DFT results

hexagonal cesium magnesium trichloride (P6_3/mmc, No. 194) (uniaxial strain ∥ [0001]: +1.5%) was studied in r²SCAN+rVV10, where its volume equals 28 Å³/atom.